DFT results

Crystal  Symmetry  Theory  Result  experiment
LuOsBeSi₂  I4̄m2, #119  DFT-PBE  density 9.35 g/cm³; cohesive energy (E_coh) 5.57 eV/atom; DOS at E_F 0.76 per eV per atom  -
CaMgSiO₄  P1̄, #2  DFT-r2SCAN  density 2.96 g/cm³; E_hull (compound itself excluded from the hull) 57 meV per atom; cohesive energy (E_coh) 5.99 eV/atom  CaMgSiO4 (monticellite, Pnma): density = 3.016 g/cm³
Rb2MnF5  P4/mmm  DFT-PBE  density 3.31 g/cm³; E_hull (compound itself excluded from the hull) -28 meV per atom; cohesive energy (E_coh) 4.10 eV/atom  -
montroydite (HgO)  -  r2SCAN+rVV10  density 10.59 g/cm³; cohesive energy (E_coh) 2.21 eV/atom  density = 11.1 g/cm³ (montroydite), cohesive energy = 401.32 kJ/mol (298 K)